Computed values

At the PBEsol level, spinel CdLu$_2$Se$_4$ (+1.5% isotropic strain within the (110) plane) shows an electron effective mass m* of 0.13 m0.